DFT results

| formula | system | method | remark | stable charge state at the VBM of Al0.25Ga0.75N [e] | equilibrium charge state with EF at the conduction band edge of Al0.25Ga0.75N [e] |
|---|---|---|---|---|---|
| N dangling bond bonded to three Ga in the Al2O3/Al0.25Ga0.75N(0001) interfacial region | 1.2 Å into the Al0.25Ga0.75N from interface 2, the N face, (000-1), of Al0.25Ga0.75N against Al2O3 | HSE06 hybrid DFT | one site in one model; shallow levels aren't counted | 0.00 | -1 |
| N DB with two Si back bonds near the Si3N4/Al0.25Ga0.75N interfaces on the polar faces | 3.4 Å into the amorphous Si3N4 from interface 2, the N face, (000-1), of Al0.25Ga0.75N against Si3N4 | r2SCAN meta-GGA | one site in one model; shallow levels aren't counted | 0.00 | -1 |